compound	symmetry	theory	result
Li2AcUF8	I-4	r2SCAN+U	mean atomic volume 14.2 Å3/atom
Cl8PbSr3	I4/mmm, tetragonal	r2SCAN+rVV10	VB1–VB2 splitting 0.32 eV
Zn3Ga2Al2	P-1	r2SCAN	computed energy band gap 0.00 eV
RhRuSn4	I4/mcm, tetragonal	r2SCAN	⟨V_Bader⟩(Ru) 18.2 Å^3; ⟨V_Bader⟩(Rh) 19.3 Å^3; ⟨V_Bader⟩(Sn) 20.4 Å^3
FNa2NbO3	P4/nmm, tetragonal	r2SCAN	VB1–VB2 splitting 0.00 eV
Mg5Pt2Ga5	C2/m	r2SCAN	ρλ along the worst axis 19.4 ×10⁻¹⁶ Ω m²
MgPt2RhY3Zn2	Amm2, orthorhombic	r2SCAN	number of electrons in occupied 4d states per Y atom 2.2; band center ε_4d − E_F of occupied Y states -2.67 eV; number of electrons in occupied 4d states per Rh atom 8.8; band center ε_4d − E_F of occupied Rh states -2.33 eV; number of electrons in occupied 5d states per Pt atom 9.1; band center ε_5d − E_F of occupied Pt states -3.61 eV
C16H16CaO5S	Cmc21, orthorhombic	r2SCAN+rVV10	hole effective mass along the c axis 3.7 m_e; hole effective mass along the b axis 4.9 m_e
AcMo2O8Sr	I-4m2, tetragonal	r2SCAN+U	mean atomic volume 17.1 Å3/atom
Sc2In4O9	P-3c1	HSE06	computed lowest direct bandgap 4.14 eV; computed band gap in the presence of spin-orbit coupling 4.01 eV
AlC2SiTa4	P-6m2, hexagonal	r2SCAN	carbon electric field gradient (V_zz) 0.01 ×10²¹ V/m²
Cu7Ag	Fmmm	r2SCAN	DOS at E_F 0.29 per eV per atom
Mn3O8Tl2	C2/m, monoclinic	HSE06	computed energy band gap 0.59 eV
Ca2Pd2Zn3	C2/m	r2SCAN	shear modulus G 24.7 GPa; elastic modulus 65.2 GPa; Poisson's ratio (μ) 0.32; ρ 5.92 g/cm³; hydrostatic bulk modulus 53.8 GPa; Ranganathan–Ostoja-Starzewski anisotropy index 1.5
Ca2K3O6Sb	C2/m, monoclinic	r2SCAN	average electron effective mass 0.47 m_e
InLa2Ru2	C2/c, monoclinic	r2SCAN	magnitude of C_Q(Ru) 102 MHz; max. NQR freq. (Ru) 27.2 MHz; indium electric field gradient (V_zz) -13.2 ×10²¹ V/m²; EFG asymmetry (In) 0.20; magnitude of C_Q(In) 246 MHz; max. NQR freq. (In) 40.8 MHz